Simulation summary

compound, method, valence offset (film less substrate) [eV], conduction offset (film less substrate) [eV]
R-3m SnSb2Te4(0001) on Fm-3m SrO(100), r2SCAN+rVV10 with HSE06 band edges, 0.654, -3.90
Ibam SiSe2(110) on P4/nmm AgLaOS(001), r2SCAN+rVV10 with HSE06 band edges, -1.75, -1.49
Pmmn CrSBr(001) on I4/mmm La2O2Te(101), r2SCAN+rVV10 with HSE06 band edges, -1.78, -2.66
CuSbS₂(001) [Pnma]/SrTiO₃(100) [Pm3̄m] stack, r2SCAN+rVV10 with HSE06 band edges, 0.360, -1.34